Computed values

[PBEsol ΔSCF on r2SCAN+rVV10 geometries] bare β-Si3N4(0001), C atom (bonded to N and 3 C; C-N 1.51 Å, C-C 1.52 to 1.53 Å) of intact adsorbed SiH2(NHtBu)2, coverage 0.67 per nm² (remark: its lab check passed, but had no case like this; the surface is metastable, as it has a lower form; partly dissociated, with a bond stretched by over 18%; at best metastable, as a reacted form is lower): C 1s core-level binding energy (CLBE, from the surface's pre-adsorption vacuum level, aligned to one measured peak) = 291.71 eV
[HSE06 ΔSCF on r2SCAN+rVV10 geometries] hydroxylated α-Al2O3(0001), with 15.3 bridging OH per nm², C atom (in a molecule with no bond to the surface; bonded to H and 2 N; C-N 1.33 to 1.35 Å) of intact adsorbed 1,2,4-triazole, coverage 0.73 per nm²: C 1s core-level binding energy (CLBE, from the surface's pre-adsorption vacuum level, aligned to one measured peak) = 290.93 eV
[HSE06 ΔSCF on r2SCAN+rVV10 geometries] (101) surface of α-cristobalite SiO2 with a single-silanol density of 4.9 nm⁻², C atom (in C3NiO3; bonded to O and Ni; one of 3 alike) of the adsorbed product of the step Ni(CO)4 → Ni(CO)3* + CO, surface coverage 0.61 nm⁻² (remark: its lab check passed, but had no case like this; the product may have lower forms; less sure, as electrons probably drifted into a level that the hole pulls down): C 1s core-level binding energy (CLBE, from the surface's pre-adsorption vacuum level, aligned to one measured peak) = 293.31 eV
[r2SCAN ΔSCF on r2SCAN+rVV10 geometries] dimerized Si(100) (2×1) with a monolayer of F, one on each dimer atom, C atom (bonded to 3 H and N; C-N 1.44 Å; one of 6 alike) of intact adsorbed Zr(NMe2)4, surface coverage 0.85 nm⁻² (remark: its lab check passed, but had no case like this; at best metastable, as a reacted form is lower): C 1s core-level binding energy (CLBE, from the surface's pre-adsorption vacuum level, aligned to one measured peak) = 291.53 eV
[PBEsol ΔSCF on r2SCAN+rVV10 geometries] OH-terminated m-ZrO2(-111) (4.5 bridging OH nm⁻²), C atom (in C9H17N2O3Zr; bonded to 2 H, N and O) of the adsorbed product of the step O-Zr(C5H5)(NMe2)2* + O3 → O-Zr(C5H5)(NMe2)(NMeCH2-OOOH)* (earlier: ZrCp(NMe2)3 binds at O-H and loses NMe2 as HNMe2), surface coverage 0.75 nm⁻² (remark: its lab check passed, but had no case like this; the product may have lower forms): C 1s core-level binding energy (CLBE, from the surface's pre-adsorption vacuum level, aligned to one measured peak) = 291.44 eV
[RPBE ΔSCF on r2SCAN+rVV10 geometries] Ru(0001), with a quarter layer of O in hcp hollows (2×2), C atom (in C12H9Co2O6; bonded to O and Co, and to Ru of the surface) of reacted dicobalt hexacarbonyl tert-butylacetylene (split into C12H9Co2O6 (on O and Ru) and H (on Ru)), coverage 0.57 per nm² (remark: its lab check passed, but had no case like this; other products may be lower): C 1s core-level binding energy relative to EF (calibrated against one experimental peak) = 285.48 eV
[PBEsol ΔSCF on r2SCAN+rVV10 geometries] clean Cu(111), C atom (bonded to 2 F, and to 2 Cu of the surface) of intact adsorbed CF2, surface coverage 1.14 nm⁻² (remark: its lab check passed, but had no case like this): C 1s core-level binding energy relative to EF (calibrated against one experimental peak) = 286.60 eV
[PBEsol ΔSCF on r2SCAN+rVV10 geometries] clean AlN(10-10), C atom (bonded to H and 2 C) of intact adsorbed hexafluoroacetylacetone (enol), surface coverage 1.08 nm⁻² (remark: its lab check passed, but had no case like this; at best metastable, as a reacted form is lower): C 1s core-level binding energy (CLBE, from the surface's pre-adsorption vacuum level, aligned to one measured peak) = 289.70 eV
[PBEsol ΔSCF on r2SCAN+rVV10 geometries] bare m-HfO2(001) surface, C atom (bonded to H, 2 C and Ru; one of 4 alike) of intact adsorbed Ru(EtCp)2, surface coverage 0.95 nm⁻² (remark: its lab check passed, but had no case like this; the surface is metastable, as it has a lower form; partly dissociated, with a bond stretched by over 18%; a bond of the surface opens): C 1s core-level binding energy (CLBE, from the surface's pre-adsorption vacuum level, aligned to one measured peak) = 290.41 eV